When gaseous Si(iPr)4 (name: tetraisopropylsilane) is calculated with binary-encounter-Bethe (BEB) theory on Hartree-Fock orbitals with an ωB97M-V threshold (remark: not checked against measurements), the total electron ionization cross section at 10 eV is 0.440 Å², the total electron ionization cross section at 12 eV is 1.46 Å², the total electron ionization cross section at 15 eV is 4.30 Å², the total electron ionization cross section at 20 eV is 12.3 Å², the total electron ionization cross section at 30 eV is 24.3 Å² and the total electron ionization cross section at 50 eV is 34.2 Å².
When gaseous Sb(vinyl)Cl2 (name: dichloro(vinyl)antimony) is calculated with binary-encounter-Bethe (BEB) theory on Hartree-Fock orbitals with an ωB97M-V threshold (remark: not checked against measurements), the total electron ionization cross section at 10 eV is 0.0479 Å², the total electron ionization cross section at 12 eV is 0.521 Å², the total electron ionization cross section at 15 eV is 2.41 Å², the total electron ionization cross section at 20 eV is 5.96 Å², the total electron ionization cross section at 30 eV is 10.7 Å² and the total electron ionization cross section at 50 eV is 14.4 Å².